an isolated pair of neutral Rh and Au atoms, lowest electronic state found, head-on collision, by centre-of-mass energy
functional: scalar-relativistic CCSD(T)
remark: not checked against measurements
minimum interatomic separation R_min in a collision at 1 eV: 1.983 Å
minimum interatomic separation R_min in a collision at 3 eV: 1.889 Å
minimum interatomic separation R_min in a collision at 10 eV: 1.708 Å
minimum interatomic separation R_min in a collision at 30 eV: 1.489 Å
minimum interatomic separation R_min in a collision at 100 eV: 1.220 Å

Rh_4 on α-cristobalite SiO2(101) with 4.9 Cl/nm², most stable structure located, not reacted with the substrate
functional: rev-vdW-DF2
remark: the same calculation in r2SCAN+rVV10 missed its lab check; rests on an intact structure that is metastable against reacting with the surface
per-atom dissociation energy of the supported cluster into isolated adatoms: 1.56 eV
energy required to detach a single atom from the cluster onto the bare surface as an isolated adatom: 3.25 eV
E_f/atom, referenced to the bulk metal: 2.89 eV
cluster binding energy per atom with respect to atoms in vacuum (> 0 if bound): 3.22 eV
binding energy relative to separate adsorbed clusters of 2 and 2 atoms (positive if bound): 4.03 eV

reaction Ti(CH3NCH2)(N(CH3)2)* → Ti(N(CH3)2)* + CH3NCH2* on Si-terminated C49-TiSi2(021) (axes a < c < b)
functional: RPBE//rev-vdW-DF2
remark: this method puts whole depositions too far uphill
energy of reaction with all species adsorbed separately: -0.02 eV

normal Si-Si bond near the interface between Si(001) and Si4O5N2, 0.1 Å into the amorphous Si4O5N2 from interface 2, total charge 0, reaction: Si-Si + H2 → Si-H + H-Si
functional: HISS
remark: one path at one site in one model; more than one step, with one saddle converged; not checked against measurements
relative energy of the transition state (zero: separated neutral site and H2 gas molecule): 2.55 eV

amorphous Ir80O20 (a-Ir80O20), quenched from the liquid, stationary atoms
functional: LDA + Kubo-Greenwood on PBEsol geometries
remark: the same calculation in r2SCAN missed its lab check on glasses; its elements have begun to separate, so it may depend on the cell's size; a learned potential made the glass
ρ(T → 0): 116 μΩ cm

monoclinic HfO2 (space group P21/c), vacancy of O next to a vacancy of O, charge +1, spin 1/2, on the O site with 4 Hf at a mean 2.20 Å and the O site with 3 Hf at a mean 2.08 Å, about C1 symmetry
functional: HSE
integrated spin density summed over all Hf sites: 0.71 electrons
integrated spin density summed over all O sites: 0.29 electrons

unsupported 4-cation-layer slab model of the rutile (P42/mnm) TiO2 (110) surface, 2×1 supercell, 2 H2O adsorbed on each surface per 38 Å² cell
functional: LDA on r2SCAN+rVV10 geometries
remark: not checked against measurements; sensitive to the arrangement of H
vacuum-level difference ΔE_vac between the two sides (absolute value): 0.00 eV

Σ3 (22-1)/(001) asymmetric tilt boundary with a [1-10] tilt axis in diamond-structured C
functional: r²SCAN
remark: not checked against measurements
bulk W_sep on the GB planes: 13.47 J/m²

dissociation of adsorbed CH2CHCCH into adsorbed CHCHCCH and H on Ru(10-15)
functional: optB88-vdW//rev-vdW-DF2
remark: not checked against measurements
energy of reaction with all species adsorbed separately: -0.10 eV

the gas-phase dissociation AlMe(NH2)2⁺ → AlMe(NH2)⁺ + NH2
functional: ωB97M-V//ωB97X-D3(BJ)
remark: not checked against measurements
dissociation energy (T = 0 K): 1.99 eV

interstitial O at the coincidence interface of Al3Sc(111) with Si-terminated 3C-SiC(111), solute coverage 1 atom per 1.16 nm², 4:13 coincidence cell, 13.9° rotation, SiC strained 4.1% and 4.1%
functional: GGA-PBEsol
remark: the same calculation in r2SCAN missed its lab check; an idealized interface, with no sites tried inside the SiC; the conductor would break within itself first
solute-induced change in the work of separation per solute atom in the Rice-Wang model, solute on the Al3Sc side after fracture (negative = embrittling): -0.26 eV

atomic N/Al(111), clean surface, at an adsorbate coverage of 0.91 per square nanometre
functional: RPA@PBEsol//r2SCAN+rVV10
remark: not checked against measurements
adsorption energy E_ads (negative = exothermic): -6.12 eV

MoBr3 adsorbed on the Mo(110) surface precovered with 8.0 × 10^14 N atoms/cm², surface cell area 1.12 nm²
functional: rev-vdW-DF2
remark: an adsorbed state may be short-lived
net charge of the adsorbed species by Bader analysis: 0.32 e
work function change upon adsorption, ΔΦ: 0.02 eV
harmonic ν_max of the adsorbate: 302 1/cm

Al(C2H5)3 on Al/Ni-terminated NiAl(110) in the presence of preadsorbed CO (4.3 × 10¹⁴ cm⁻²), surface cell area 0.94 nm²
functional: rev-vdW-DF2
remark: it may split as it lands
nearest surface Ni distance from adsorbate Al: 2.51 Å
shortest adsorbate-surface Al-Al bond length: 2.93 Å
nearest surface Ni distance from adsorbate C: 2.12 Å
max. Al-C bond length (adsorbate): 2.35 Å
r_max(C–C), adsorbate-internal bonds: 1.54 Å
d(Al–H) in the adsorbate: 1.98 Å

gas-phase dissociative electron attachment e⁻ + AlCl2(dmae) → AlCl(dmae)⁻ + Cl, dmae: 2-dimethylaminoethoxo
functional: B2GP-PLYP-D3(BJ)//ωB97X-D3(BJ)
remark: not checked against measurements
thermochemical threshold at 0 K: 4.44 eV

AlN(0001) surface with 3/4 of the topmost Al atoms terminated by NH2 and the remaining 1/4 by NH3, Al atom (bonded to O and 2 C, and to N of the surface) of intact adsorbed AlMe2(OiPr), surface concentration Γ = 1.00 nm⁻²
functional: r2SCAN ΔSCF on r2SCAN+rVV10 geometries
remark: its lab check passed, but had no case like this; the slab has an unscreened polarization field; the slab's own field lowers the top's lines by roughly 0.55 eV against the substrate's; its calibration, in a metal, may not carry over
Al 2p3/2 XPS peak position on a binding-energy scale zeroed at the adsorbate-free surface's vacuum level and calibrated with one measured line: 76.72 eV